Calculated properties

crystal	case	method	remark	mean cation–anion relative polar displacement along the plane normal in the bulk [angstrom]
a shorted capacitor of wurtzite Al0.67Sc0.33N (0001) between Al(111) electrodes	12 cation planes thick, ordered alloy with zigzag chains of the rarer cation, fcc Al strained to fit the film, abrupt single-domain model	r²SCAN+rVV10	not checked against measurements	0.50